DFT results

Cd2Gd2NiPtGe4 (space group C222) by DFT-HSE06 => calculated Eg 0.00 eV
AgCuF6 (space group R-3) by HISS => elastic stiffness coefficient c33 97.67 GPa, elastic stiffness coefficient c44 56.85 GPa, largest atomic spin magnetic moment 1.328 μ_B, Voigt-Reuss-Hill Poisson ratio ν_VRH 0.093, speed of sound (longitudinal, polycrystalline) 4.084 km s⁻¹, transverse elastic wave velocity in the polycrystal 2.736 km s⁻¹